DFT results

HSE06 on r²SCAN geometries gives heavily nitrogen-doped 3C-SiC (F-43m) with 1.56% carbon-site substitution (7.6×10²⁰ cm⁻³) (non-SOC calculation, ordered array of neutral impurities, host at its undoped r2SCAN lattice constants) (remark: this method missed its lab check) an optical effective mass (undoped host with as many electrons in rigid bands) of 0.335 m_e and a unscreened plasma energy (undoped host with as many electrons in rigid bands) of 1.76 eV.
r²SCAN predicts that heavily B-doped 4H-SiC (P6_3mc) with 6.25% substitution on the Si sublattice (3.0×10²¹ cm⁻³) (dopants: neutral and periodic, site: hexagonal, neighbors: 4 C, lattice: undoped r2SCAN, site symmetry: 3m, SOC: off) (remark: the same calculation in HSE06 missed its lab check; another form is close in energy, and other methods may prefer it) has an optical effective mass (undoped host with as many holes in rigid bands) of 1.13 m_e and a unscreened plasma energy (undoped host with as many holes in rigid bands) of 1.92 eV.
LAK on r²SCAN+rVV10 geometries gives 2H-MoTe2 (P63/mmc) with a substitutional Nb_Mo density of 4.1×10²⁰ cm⁻³ (3.12% of the Mo sublattice) (layered bulk crystal, periodic neutral dopants, pristine r2SCAN+rVV10 cell, no SOC) (remark: the same calculation in HSE06 missed its lab check; the sampled k-points may miss some valleys) an optical effective mass (undoped host with as many holes in jellium) of 1.15 m_e and a unscreened plasma energy (undoped host with as many holes in jellium) of 0.698 eV.
LAK on r²SCAN geometries predicts that SiGe (F-43m) with Sb on 1.56% of the Ge sites (3.7×10²⁰ cm⁻³) (ordered alloy, periodic array of neutral dopants, at the undoped r2SCAN lattice, no spin-orbit coupling) (remark: the same calculation in HSE06 missed its lab check) has an optical effective mass (undoped host with as many electrons in rigid bands) of 0.338 m_e and a unscreened plasma energy (undoped host with as many electrons in rigid bands) of 1.22 eV.
r²SCAN on r²SCAN+rVV10 geometries gives V-substituted 2H-WS2 (P63/mmc, 2% of W replaced, N_V = 3.7×10²⁰ cm⁻³) (layered bulk crystal, periodic neutral dopants, pristine r2SCAN+rVV10 cell, no SOC) (remark: the same calculation in HSE06 missed its lab check) an optical effective mass (undoped host with as many holes in rigid bands) of 0.712 m_e and a unscreened plasma energy (undoped host with as many holes in rigid bands) of 0.844 eV.
LAK on r²SCAN+rVV10 geometries gives 2H-phase WS2 (P63/mmc) with 6.25% substitution of As for S (dopant density 2.3×10²¹ cm⁻³) (layered bulk crystal, periodic neutral dopants, pristine r2SCAN+rVV10 cell, no SOC) (remark: the same calculation in HSE06 missed its lab check) an optical effective mass (undoped host with as many holes in rigid bands) of 0.848 m_e and a unscreened plasma energy (undoped host with as many holes in rigid bands) of 1.93 eV.
HSE06 on r²SCAN geometries predicts that SiGe:Sb (F-43m, N_Sb = 7.3×10²⁰ cm⁻³, 3.12% of Ge sites) (long-range-ordered alloy, regularly spaced neutral dopants, constrained to the pristine r2SCAN cell, no SO coupling) (remark: this method missed its lab check) has an optical effective mass (undoped host with as many electrons in rigid bands) of 0.361 m_e and a unscreened plasma energy (undoped host with as many electrons in rigid bands) of 1.67 eV.
HSE06 on r²SCAN+rVV10 geometries gives 2H-MoSe2 (P63/mmc) with a substitutional Nb_Mo density of 6.7×10²⁰ cm⁻³ (4.17% of the Mo sublattice) (layered bulk crystal, periodic neutral dopants, pristine r2SCAN+rVV10 cell, no SOC) (remark: this method missed its lab check) an optical effective mass (undoped host with as many holes in rigid bands) of 0.911 m_e and a unscreened plasma energy (undoped host with as many holes in rigid bands) of 1.01 eV.
HSE06 on r²SCAN geometries gives SiGe (F-43m) with a substitutional bismuth concentration of 1.5×10²¹ cm⁻³ (6.25% of the germanium sublattice) (long-range-ordered alloy, regularly spaced neutral dopants, constrained to the pristine r2SCAN cell, no SO coupling) (remark: this method missed its lab check; the sampled k-points may miss some valleys) an optical effective mass (undoped host with as many electrons in jellium) of 0.374 m_e and a unscreened plasma energy (undoped host with as many electrons in jellium) of 2.32 eV.
r²SCAN predicts that 3C-SiC (F-43m) with Ga on 1.56% of the Si sites (7.6×10²⁰ cm⁻³) (periodic array of neutral dopants, at the undoped r2SCAN lattice, no spin-orbit coupling) (remark: the same calculation in HSE06 missed its lab check) has an optical effective mass (undoped host with as many holes in rigid bands) of 0.688 m_e and a unscreened plasma energy (undoped host with as many holes in rigid bands) of 1.23 eV.
TASK on r²SCAN geometries gives SiGe:Bi (F-43m, N_Bi = 7.3×10²⁰ cm⁻³, 3.12% of Si sites) (long-range-ordered alloy, regularly spaced neutral dopants, constrained to the pristine r2SCAN cell, no SO coupling) (remark: the same calculation in HSE06 missed its lab check) an optical effective mass (undoped host with as many electrons in rigid bands) of 0.353 m_e and a unscreened plasma energy (undoped host with as many electrons in rigid bands) of 1.69 eV.
LAK on r²SCAN geometries predicts that Bi-substituted 3C-SiC (F-43m) at a doping level of 3.0×10²¹ atoms/cm³ (6.25% of C lattice positions) (non-SOC calculation, ordered array of neutral impurities, host at its undoped r2SCAN lattice constants) (remark: the same calculation in HSE06 missed its lab check) has an optical effective mass (undoped host with as many electrons in rigid bands) of 0.419 m_e and a unscreened plasma energy (undoped host with as many electrons in rigid bands) of 3.15 eV.